compound, space group, case, theory, remark, result, observed
ordered Sn0.5Si0.5O2, "P21/c, monoclinic", -, DFT (PBE), -, unit cell dimension a 5.332 Å; unit cell dimension b 4.599 Å; c-axis length 5.347 Å; crystal density 5.754 g/cc; average distance from each atom to its closest neighbor 1.833 Å; interaxial angle β in the conventional cell 111.9 degrees, -
Hf2CoAuSn2, R3m, "Pt substituting for Co, 1 in 4", SCAN, "doubtful: the cells may be in different spin or electronic states, so their differences needn't come from the stated change", total spin moment per cell 0.259 Bohr magnetons; largest single-site spin moment (m_max) 0.078 Bohr magnetons, -
AgBiS, "Pnma, orthorhombic", "Te substitutional on S, 1-in-8 replacement", DFT (PBE), -, unit cell dimension a 12.63 Å; unit cell dimension b 4.431 Å; c-axis length 6.432 Å; mean distance between the dopant and its 4 nearest neighbours 2.814 Å; per-atom volume change ΔV/V0 2.519 %, -
orthorhombic LaGaO3(001) surface, "Pnma, orthorhombic", 11.0 Å slab, DFT (PBEsol), -, electron affinity χ 3.61 eV, -
Si2CGe, "Pmn21, orthorhombic", -, r2SCAN+D3(BJ), -, D(E) averaged from about 0.4 eV below to about 0.4 eV above EF 0.148 states/eV per atom, -
CdHg2S3(11-20) surface, "P3m1, trigonal", 8.3 Å slab, DFT (PBEsol), -, IP 5.67 eV, -
PtInAl, "F-43m, cubic", "neutral Pt vacancy defect, vs. pure elements, 24 atoms/cell", DFT-LDA, doubtful: it includes the strain energy of another functional's geometry, energy of formation 2.23 eV, -
orthorhombic PdGe(001) surface, -, 9.5 Å slab, r2SCAN meta-GGA, doubtful: it includes the strain energy of another functional's geometry, surface energy γ 1.33 J/m2, -
ScS, "R-3m, rhombohedral", "Se substitutional on S, biaxial ε∥ = +3% on (111), doping level 1/16", DFT (PBE), -, D(E) averaged from about 0.4 eV below to about 0.4 eV above EF 0.575 states/eV per atom, -
PbSnSTe(11-20) surface, "R3m, rhombohedral", 8.6 Å slab, WC, -, surface energy γ 0.36 J/m2, -
LaBa2TaO6(010) surface, "C2/m, monoclinic", 6.1 Å slab, PW91, -, IP 4.32 eV, -
HfTi2ZrSe7Te, -, sheet, DFT (PBEsol), -, average distance from each atom to its closest neighbor 2.587 Å; thickness between the outermost atoms 3.510 Å; unit cell dimension a 3.591 Å; unit cell dimension b 12.59 Å; average nearest-neighbor distance around Hf (CN = 6) 2.639 Å; average nearest-neighbor distance around Ti (CN = 6) 2.579 Å, -
Sn3GeO8, Immm, -, DFT (PBEsol), -, E_form -1.73 eV/atom, -
zinc-blende TiC, "F-43m, cubic", -, DFT (PBEsol), -, unit cell dimension a 4.685 Å; crystal density 3.867 g/cc; average distance from each atom to its closest neighbor 2.029 Å; shortest interatomic distance 2.029 Å, "TiC (face-centred cubic, Fm-3m): density 4.93 g/cm³ (298 K)"
Zr2CoFeIn, "Cmmm, orthorhombic", -, DFT (PBE), -, E_form -0.26 eV/atom, -
Ta2WSi6, -, "thin (001)-oriented layer, ~13 Å thick ({0001} of the parent hexagonal lattice), outermost Ta replaced by V", RPBE, -, computed band gap Eg 0.00 eV, -
CoFe(001) surface, "P2/c, monoclinic", 3.4 Å slab, MEAM (force field), doubtful, surface energy γ 2.33 J/m2, -
In5AlAs6, "P3m1, trigonal", "Pb substitutional on In (site 1 of 5), 1-in-15 replacement", DFT-LDA, doubtful, total spin moment per cell 0.268 Bohr magnetons; largest single-site spin moment (m_max) 0.028 Bohr magnetons, -
WMoSi4, Cmmm, -, AM05, doubtful: it includes the strain energy of another functional's geometry, E_form -0.57 eV/atom, -
Pt6Ta2Si, "P-6, hexagonal", -, PET-OMAD-S (machine-learned potential), -, Voigt–Reuss–Hill shear modulus 33.26 GPa; Young's modulus (Voigt–Reuss–Hill average) 95.30 GPa; single-crystal elastic constant C11 339.3 GPa; single-crystal elastic constant C12 248.9 GPa; single-crystal elastic constant C13 177.4 GPa; single-crystal elastic constant C33 279.5 GPa, -
hexagonal CsCdBr3, -, "Sb substitutional on Cd, 1-in-6 replacement", PBE+D3(BJ), "doubtful: the moment doesn't fit the electron count, so bands are partly filled on this k-mesh", total spin moment per cell 0.824 Bohr magnetons; largest single-site spin moment (m_max) 0.289 Bohr magnetons, -
ordered PbS0.5Se0.5(11-20) surface, "R-3m, rhombohedral", 4.2 Å slab, DFT (PBE), -, IP 4.65 eV, -
BN, "Fmm2, orthorhombic", "2D form, 1 layer thick", optB88-vdW, -, cleaving energy 0.53 J/m2, -
TiSnS4, "P2/m, monoclinic", "2D form, 1 layer thick", DFT-LDA, doubtful, vacuum work function 6.50 eV, -